* CoCu [P-6m2, #187], -2.4% (11-20) biaxial strain, out-of-plane dimension fixed: GGA-PBEsol mean distance to the nearest neighbour 2.415 Å, shortest distance from Cu to its first shell of neighbours 2.415 Å, longest distance from Cu to its first shell of neighbours 2.480 Å
* ordered RbCl0.5Br0.5 [P4/mmm, #123], +3% (001) biaxial strain, out-of-plane dimension fixed: GGA-PBE mean distance to the nearest neighbour 3.604 Å, shortest distance from Cl to its first shell of neighbours 3.586 Å, longest distance from Cl to its first shell of neighbours 3.586 Å
* HgS [F-43m, #216], lattice fixed to that of HgSe: r²SCAN mean distance to the nearest neighbour 2.682 Å, mean distance from the S site to its 4 nearest neighbours 2.682 Å
* GeSb2S4, isolated sheet, lattice fixed to that of GeSb2Se4: rev-vdW-DF2 mean distance to the nearest neighbour 2.689 Å, height between the outermost atoms 9.651 Å, mean distance from the S site to its first shell of neighbours 2.757 Å
* SnSi11 [Cm], on the lattice of GeSi11: GGA-PBE mean distance to the nearest neighbour 2.347 Å, mean distance from the Sn site to its 4 nearest neighbours 2.530 Å
* Co2GeSi [P21], +1% biaxial strain in the (001) plane, other dimensions held: GGA-PBEsol mean distance to the nearest neighbour 2.336 Å, shortest distance from Si to its first shell of neighbours 2.315 Å, longest distance from Si to its first shell of neighbours 2.827 Å
* corundum-type In2O3 [R-3c], -2.4% biaxial strain in the (0001) plane, other dimensions held: GGA-PBEsol mean distance to the nearest neighbour 2.094 Å, shortest distance from O to its first shell of neighbours 2.094 Å, longest distance from O to its first shell of neighbours 2.225 Å
* LaAgCu [P-6m2, #187], [1-100], [11-20] shear strain component = +0.75%: GGA-PBE mean distance to the nearest neighbour 2.846 Å, shortest distance from Ag to its first shell of neighbours 2.642 Å, longest distance from Ag to its first shell of neighbours 2.647 Å